{"formula": "the gas-phase ligand exchange SiH2I2 + Si(CH3)3(N(CH3)2) → SiH2IN(CH3)2 + SiI(CH3)3", "xc": "PW6B95-D3(BJ)//ωB97X-D3(BJ)", "remark": "not checked against measurements", "298 K activation enthalpy for the singlet channel measured from the separated-reactant asymptote [kJ mol⁻¹]": 80.5}
{"formula": "aqueous GaCl₂(H₂O)-OGa(OH)₂(H₂O) + HCl reaction (Ga–O cleavage, Ga₂O₃ cluster model)", "case": "via initial addition of the incoming ligand to the metal, 1 M etchant as a preformed complex, 3 added explicit waters", "xc": "ωB97M-V/C-PCM//B3LYP-D4", "remark": "this method missed its lab check; includes the metal's uptake of water; the metal may hold too few waters; forms with a further bridge, which can be much lower, were left out", "complexation free energy at 25 °C (reactant complex minus separated reactants) [kJ mol⁻¹]": -50.5, "ΔG‡(TS1) vs. separated reactants (Ga–Cl formation, 25 °C) [kJ mol⁻¹]": -14.9, "ΔG(INT) relative to isolated reactants (bond unbroken, new metal-bound group other than H₂O, T = 25 °C) [kJ mol⁻¹]": -43.6, "Gibbs energy of the Ga–O cleavage transition state (TS2) at 25 °C measured from the reactants at infinite separation [kJ mol⁻¹]": -21.2, "G_rel of the product complex (25 °C, reference: infinitely separated reactants) [kJ mol⁻¹]": -29.1}
{"formula": "h-BN", "sg": "P63/mmc", "case": "B on N's site next to N on B's site, at the measured lattice, charge +1, spin 1/2, about Cs symmetry, nucleus: N with 1 N at 1.34 Å and 2 B at 1.45 to 1.54 Å, with the most spin", "xc": "r2SCAN on HSE06 geometries", "remark": "in a test radical the isotropic part was over 25% off the all-electron value", "a_iso(¹⁴N) [MHz]": 20.6, "dipolar hyperfine coupling T of ¹⁴N (A∥ = A_iso + 2T) [MHz]": 18.2}
{"formula": "diamond cubic Si", "sg": "Fd-3m", "case": "Bi on Si's site next to interstitial Si, net spin 0 μB at charge +1 and 1 μB at charge 0, in a metastable form at charge +1", "xc": "DFT (r2SCAN)", "remark": "it has rearranged away from the named sites; such values missed their lab check", "E_rel (q = +1, from the q = 0 geometry) [eV]": 0.03, "mean number of phonons emitted (Huang–Rhys factor) on relaxing in charge state +1 from the charge 0 geometry": 2.8, "1D effective phonon energy ħΩ, charge +1, +1/0 CCD [meV]": 11, "E_rel (q = 0, from the q = +1 geometry) [eV]": 0.03, "mean number of phonons emitted (Huang–Rhys factor) on relaxing in charge state 0 from the charge +1 geometry": 2.9, "1D effective phonon energy ħΩ, charge 0, +1/0 CCD [meV]": 12}